At the r²SCAN + spin-orbit coupling level, RbLiBaF4 (Cmcm) shows a valence spin splitting of 0.00 meV, a valence spin splitting coefficient α of 0.00 eV Å, a conduction spin splitting of 0.00 meV and a conduction spin splitting coefficient α of 0.00 eV Å. According to r²SCAN, rhombohedral strontium rhodium phosphide (Sr₃Rh₇P₂) (R3̄m, #166) has an interband ε2 (3 eV) of 11 and an interband ε2 (5 eV) of 6.5. According to r²SCAN, tetragonal FeAgGa intermetallic (P4/nmm, #129) has a width of hyperbolic range of 0.00 eV and a mean interband ε2 from 800 to 2500 nm of 21. According to r²SCAN+rVV10, tetragonal ordered Ta₄.₅Nb₀.₅Se₀.₅S₁.₅ (P4mm, #99) (remark: metallic, and in good metals electrons carry most of the heat) has a bulk over shear modulus of 1.85, a longitudinal sound speed of 3.79 km/s, a transverse sound speed of 2.13 km/s, a mean sound speed of 2.37 km/s, a Debye temperature of 272 K and a minimum lattice thermal conductivity of 0.67 W/(m K). At the r²SCAN+rVV10 level, Ba2In3Bi2 (C2/m) shows a resistivity times mean free path along worst axis of 60.6 ×10⁻¹⁶ Ω m². According to r²SCAN, orthorhombic Sc₆Cu₅ intermetallic (Immm, #71) has an electrons per atom (filled shells, Sc 3d) of 1.9, a band centre from the Fermi level (filled shells, Sc 3d) of -1.76 eV, an electrons per atom (filled shells, Cu 3d) of 9.7 and a band centre from the Fermi level (filled shells, Cu 3d) of -3.48 eV. At the r²SCAN+rVV10 level, NiPtBi4 (P21/c) shows an interband ε2 (3 eV) of 15 and an interband ε2 (5 eV) of 6.1. At the r²SCAN level, orthorhombic AgSO₄ (Pnma, #62) shows a distance to the next valence band of its spin of 0.00 eV. According to r²SCAN+U, monoclinic K₃Fe₅P₆O₂₄ (C2/c, #15) has a hole mass (at 4° from a) of 1.5 m_e and a hole mass (at 4° from the normal to the ab plane) of 38 m_e. At the r²SCAN level, the Mössbauer hyperfine parameters of 57Fe in orthorhombic tantalum iron boride (Ta₃FeB₇) (Cmcm, #63) shows an isomer shift against α-iron (Fe) of 0.30 mm/s, a quadrupole splitting (Fe) of -0.31 mm/s, a field gradient Vzz (Fe) of -1.83 ×10²¹ V/m² and a field gradient's asymmetry (Fe) of 0.32. At the r²SCAN+rVV10 level, CsSb2Br7 (P-1) shows a mean electron mass of 2.20 electron masses. At the r²SCAN level, Ca2MnPt4Si3 (P-4m2) shows a sizes of spin moments (with spin-orbit coupling, Mn) of 3.79 μB. According to r²SCAN, Mg2ZrZn3 (P4/mmm) has a plasma frequency of 4.56 eV, a rms Fermi velocity of 6.20 ×10⁵ m/s, a resistivity times mean free path of 15.9 ×10⁻¹⁶ Ω m², a lowest plasma frequency of 3.46 eV, a highest plasma frequency of 5.02 eV and a resistivity times mean free path along best axis of 13.4 ×10⁻¹⁶ Ω m². At the r²SCAN+rVV10 level, BaPd2SnSe4 (I-42m) shows a calculated band gap with spin-orbit coupling of 0.00 eV. According to r²SCAN, tetragonal PdCu₉Au₂ intermetallic (P4/mmm, #123) has a mean interband ε2 from 800 to 2500 nm of 50. According to r²SCAN+rVV10, monoclinic cesium copper silver phosphide (Cs₄CuAgP₂) (C2/m, #12) has an energy above hull of 2 meV/atom, a cohesive energy of 2.62 eV/atom and a density of 4.84 g/cm³. At the r²SCAN level, Y2MgCu9 (R-3m) shows a field gradient Vzz (Mg) of 0.66 ×10²¹ V/m², a field gradient's asymmetry (Mg) of 0.00, a quadrupole coupling size (Mg) of 3.15 MHz and a highest NQR line (Mg) of 0.946 MHz. According to r²SCAN, La2Sb2O7 (P1) has a mean Bader basin volume (La) of 18.8 Å³, a mean Bader basin volume (Sb) of 13.8 Å³ and a mean Bader basin volume (O) of 14.4 Å³. According to r²SCAN+U, orthorhombic strontium vanadium oxide (SrV₂O₄) (Pmmn, #59) has a mean Bader basin volume (Sr) of 18.1 Å³, a mean Bader basin volume (V) of 7.9 Å³ and a mean Bader basin volume (O) of 14.1 Å³. At the r²SCAN+U+rVV10 level, V3OF11 (P21) shows an electron mass within layers of 16 m_e, an electron density of states mass of 15 m_e, an effective density of conduction states at 300 K of 1.4e+21 per cm³, a distance to the next conduction band of its spin of 0.00 eV, a distance to the conduction bottom of the other spin of 0.01 eV and a hole mass of 12 m_e. According to r²SCAN, trigonal rubidium promethium molybdenum oxide (RbPmMo₂O₈) (P3̄m1, #164) (remark: 4f levels left out) has an energy above hull of 47 meV/atom and a density of 3.69 g/cm³. At the r²SCAN level, Zr2Se3 (P-31c) shows a plasma frequency of 2.62 eV, a rms Fermi velocity of 3.92 ×10⁵ m/s, a resistivity times mean free path of 29.0 ×10⁻¹⁶ Ω m², a lowest plasma frequency of 1.08 eV, a highest plasma frequency of 3.12 eV and a resistivity times mean free path along best axis of 20.7 ×10⁻¹⁶ Ω m². At the r²SCAN level, orthorhombic Zr₈Co₃Pd intermetallic (C222, #21) shows a largest spin moment within a sphere of 1.09 μB. According to r²SCAN, CaLa3Au2 (Pmc21) has an elastic constant (C11) of 63.8 GPa, an elastic constant (C12) of 36.7 GPa, an elastic constant (C13) of 31.7 GPa, an elastic constant (C22) of 72.0 GPa, an elastic constant (C23) of 37.5 GPa and an elastic constant (C33) of 49.3 GPa. At the r²SCAN level, L10 PdMn (P4/mmm, #123) shows a log moment slope with log volume of 0.41 and a hydrostatic bulk modulus of 141 GPa. At the r²SCAN level, SrMo6Se8 (R-3) shows a colour CIELAB (L*) of 69, a colour CIELAB (a*) of -5, a colour CIELAB (b*) of 0.00 and a colour CIELAB (C*) of 5. According to r²SCAN, tetragonal Sc₄MgCu₅ intermetallic (P4/mmm, #123) (remark: metallic, and in good metals electrons carry most of the heat) has a bulk over shear modulus of 2.07, a longitudinal sound speed of 5.31 km/s, a transverse sound speed of 2.88 km/s, a mean sound speed of 3.21 km/s, a Debye temperature of 374 K and a minimum lattice thermal conductivity of 0.94 W/(m K). According to r²SCAN+rVV10, orthorhombic ordered TiNBr₀.₅Cl₀.₅ (Pmm2, #25) has a calculated least direct gap of 0.89 eV. At the r²SCAN level, monoclinic samarium zirconium fluoride (SmZrF₇) (P2₁/c, #14) shows a field gradient Vzz (Zr) of -1.32 ×10²¹ V/m², a field gradient's asymmetry (Zr) of 0.34, a quadrupole coupling size (Zr) of 5.63 MHz and a highest NQR line (Zr) of 1.65 MHz. At the r²SCAN+rVV10 level, triclinic PdSe₄S₂Br₂ (P1̄, #2) shows a nearest neighbours (Se–S) of 2.20 Å, a nearest neighbours (Pd–Se) of 2.41 Å and a nearest neighbours (Pd–Br) of 2.46 Å. According to r²SCAN, monoclinic magnesium protactinium nitride (Mg₅PaN₅) (C2/m, #12) has a mean electron mass of 0.26 electron masses. According to r²SCAN+rVV10, rhombohedral ZnCaAsCl (R3̄m, #166) has an electron mass (in the ab plane) of 0.12 m_e.